With HSE, we obtain for interstitial Mg in Ga7AlAs8 (space group F-43m) (an ordered alloy) a d$_{NN}$(Mg–As) at q = +2 of 2.53 Å.